Calculated properties

r²SCAN+rVV10 predicts that Cu<sub>2</sub>HgSiSe<sub>2</sub>S<sub>2</sub> (C2) (remark: the crystal is unstable) has an energy released on O<sub>2</sub> uptake of 9.15 eV per molecule.

r²SCAN+rVV10 predicts that the Li<sub>2</sub>BeI<sub>4</sub>(112) surface (I-4) has an E<sub>surf</sub> of 0.28 J/m2.

r2SCAN predicts that HfNbC2 (R-3m) has a V/N of 11.8 Å³/atom.

UppASD on a fit to orders in HSE06 gives Na<sub>2</sub>Ni<sub>3</sub>O<sub>5</sub> (P-1) an AFM transition temperature T_N (as used in spin dynamics) of 168 K.

r2SCAN gives Ti2CN (R-3m) a formation energy from the elements of -1.50 eV atom⁻¹.

evGW0 from r²SCAN predicts that Zr<sub>3</sub>SnO<sub>8</sub> (P-43m) has a minimum vertical QP gap in eigenvalue-only self-consistent GW with fixed W (evGW0) of 6.36 eV.

r2SCAN predicts that the MnGa<sub>3</sub>(100) surface (P4<sub>2</sub>/mnm) has an E<sub>surf</sub> of 1.11 J/m2.

r2SCAN predicts that MnCo<sub>5</sub>Ga<sub>2</sub> (I4/mmm) (remark: not an altermagnet) has a current spin polarization along the optimal direction of 0.00 %, a maximum altermagnetic spin splitting of 0.00 eV and a mean altermagnetic spin-splitting energy ⟨ΔE⟩ of 0.000 eV.